First-principles data

atomic H adsorbed on Rh(111) precovered with 9.9 CO per nm², 1.01 nm² cell / r2SCAN+rVV10//rev-vdW-DF2 (remark: the same calculation in rev-vdW-DF2 missed its lab check on clean surfaces; the slab's lower magnetic state isn't used) / formation energy w.r.t. H₂ gas: -0.44 eV / adsorption energy penalty vs. the clean surface (positive = weaker binding): 0.20 eV
amorphous InGaZnO₄, Zn atom (bonded to 5 O at 1.94 to 2.33 Å), defect-free, quenched sample 5 / r2SCAN with semicore states (remark: such values missed their lab check; a learned potential made the glass) / nuclear quadrupole coupling constant C_Q of ⁶⁷Zn: -32.5 MHz
reaction [VO₂Cl(H₂O)₃] ⇌ [VO₂Cl(OH)]⁻ + 2 H₂O + H⁺ in aqueous solution / r2SCAN-D4/SMD//B3LYP-D4 with no outer waters and a literature proton hydration energy (remark: the same calculation in ωB97M-V/SMD missed its lab check; the method's mean absolute error on like measurements is 4.0 log units) / acid ionization constant (pK_a) at 25 °C: -6.1
Σ75 (7-51)[11-2] symmetric tilt grain boundary in fcc Al / GGA-PBEsol (remark: the same calculation in r2SCAN missed its lab check) / specific grain boundary energy: 0.456 J/m²
NiSi₂ (Fm-3m), aluminum at the nickel position (AlNi) / r²SCAN (remark: not checked against measurements; the real crystal may never be dilute in its defects) / formation energy relative to the most stable Al site in the extreme Ni-rich limit, where a native defect has zero formation energy: 3.04 eV / formation energy relative to the most stable Al site in the extreme Si-rich limit, where a native defect has zero formation energy: 0.79 eV / formation energy relative to the most stable Al site, at the midpoint of the chemical potential range: 1.92 eV
solid Ru(C13H19)2 (C13H19 has SMILES C=C(C)[CH-]C1=CCC2CC1C2(C)C), molecular crystal, space group P21, 2 formula units per primitive cell, hypothetical packing copied from the Fe analogue / r2SCAN-D4//rev-vdW-DF2 (remark: the same calculation in rev-vdW-DF2 missed its lab check on differences between like compounds) / static sublimation energy without vibrational contributions: 117.3 kJ/mol / estimated sublimation enthalpy ΔH_sub at 298 K (static ΔE_sub − 2RT): 112.3 kJ/mol / D4 vdW part of the vibrationless sublimation energy: 88.2 kJ/mol
gaseous ZrF4(OH2), name: aquatetrafluorozirconium / ωB97M-V//ωB97X-D3(BJ) (remark: DFT may falsely share the charge between the ion's pieces) / energy change on geometry relaxation after vertical ionization of the neutral (cation breaks into loosely associated fragments): -1.81 eV
a single O adatom on bare α-Al2O3(0001) / HSE06+D3(BJ)//r2SCAN+rVV10 (remark: not checked against measurements) / Ead, free-atom reference (negative for exothermic adsorption): -1.777 eV
Al-doped Σ3(110) twist grain boundary in bcc molybdenum, one solute atom per 0.84 nm² / RPBE (remark: the same calculation in r2SCAN missed its lab check) / lowest segregation energy, referenced to a substitutional site in bulk Mo (negative values favour segregation): 0.03 eV
amorphous Si₃N₄ with NH₂ and NH surface densities of 4.3 and 4.3 nm⁻², respectively, Cl atom (bonded to Si; accepting an H bond from N; Cl-Si 2.08 Å; one of 2 alike) of intact adsorbed SiHCl3, coverage 0.86 per nm² / HSE06 ΔSCF on r2SCAN+rVV10 geometries (remark: its lab check passed, but had no case like this; one small patch, and a learned potential made the glass; the surface is metastable, as it has a lower form) / Cl 2p3/2 BE (vs. E_vac of the adsorbate-free surface, one-point calibration to experiment): 203.96 eV
amorphous In-Ga-Zn-O (In:Ga:Zn = 1:3:6), Zn atom (bonded to 4 O; 3.27 Å from the defect) at interstitial H (charge +1; as a hydroxyl; nearest metals Zn at 2.5 Å, Zn at 2.7 Å, In at 2.7 Å, Zn at 2.7 Å and Ga at 2.8 Å) / HSE06 on r2SCAN geometries (remark: such values missed their lab check; a learned potential made the glass; includes a lasting rearrangement of the glass) / nuclear quadrupole coupling constant C_Q of ⁶⁷Zn: -17.9 MHz
amorphous SiO₂ surface with an OH density of 4.1 nm⁻², reaction O-[C5H15N2Si]* + Hf(NMe2)4 → O-Hf(NMe2)3* + [C5H15N2Si]NMe2 (Hf(NMe2)4 = tetrakis(dimethylamido)hafnium) at a full inhibitor layer of tris(dimethylamino)(methyl)silane (bound by SiMe(NMe2)3 + H* → SiC5H15N2* + C2H7N; 1.4 per nm²), 1.45 nm² cell / HSE06-D3(BJ)//r2SCAN+rVV10 (remark: not checked against measurements; one patch of a glass that a learned potential made; the separated products may be too high; the slab has a lower form) / ΔE_rxn (separated reactants → separated products): -0.24 eV
ligand-exchange pathway from In(CH₃)₃ + Zn(C₂H₅)₂ to In(C₂H₅)(CH₃)₂ + Zn(C₂H₅)(CH₃) in the gas phase / ωB97M-V on a saddle from the learned potential OrbMol-v2 (remark: not checked against measurements; DFT didn't confirm this saddle) / electronic energy of the singlet transition state relative to the separated reactants: -21.8 kJ/mol
ordered Hf₀.₅Zr₀.₅O₂ (Pc), tantalum at the hafnium position (TaHf), an ordered alloy, in its lowest form at each charge / HSE (remark: the supercell may bias an open shell's anisotropy; not checked against measurements) / formation energy change ΔE_form of the defect in charge state 0 for a -1.5% hydrostatic change in cell volume: -34 meV / formation energy change ΔE_form of the defect in charge state 0 for a +1.5% hydrostatic change in cell volume: 34 meV / change in defect formation energy at -2% biaxial strain in the (001) plane for charge state 0: -93 meV / change in defect formation energy at +2% biaxial strain in the (001) plane for charge state 0: 66 meV / change in defect formation energy at -1% strain under uniaxial stress along [100], charge state 0: -20 meV / change in defect formation energy at +1% strain under uniaxial stress along [100], charge state 0: 17 meV
substoichiometric polar Pca2_1 HfO₂ with uncompensated oxygen vacancies occupying 1.56% of the O sublattice, (111) film at 0% biaxial strain, Hf32O63 cell, uniform polarization reversal with the polar and spacer layers swapping roles / LDA (remark: the same calculation in r2SCAN+rVV10 missed its lab check; another path to the same state is lower; real films switch at far lower fields) / intrinsic switching field from the maximum slope of the energy path, forward: 19.3 MV/cm / intrinsic coercive field from max. dE/dP along the path, backward switching: 17.2 MV/cm
amorphous In-Ga-Zn oxide (In:Ga:Zn = 3:1:2), O atom (neighbours Ga at 1.78 Å (which has 3 O), Zn at 2.00 Å (4 O), In at 2.11 Å (5 O); 2.96 Å from the defect) at an O vacancy (charge +1; the missing O was bonded to 1 In, 1 Ga and 2 Zn; nearest metals Ga at 1.9 Å, Zn at 2.0 Å, Zn at 2.4 Å, In at 2.6 Å and In at 3.4 Å) / r²SCAN (remark: not checked against measurements; a learned potential made the glass; this form is never the stable one in HSE06) / A_iso(¹⁷O): -52.1 MHz / oxygen-17 principal hyperfine parameter A of smallest magnitude: -35.8 MHz / ¹⁷O hyperfine principal value (intermediate in magnitude): -36.6 MHz / principal ¹⁷O hyperfine coupling constant of largest magnitude: -83.7 MHz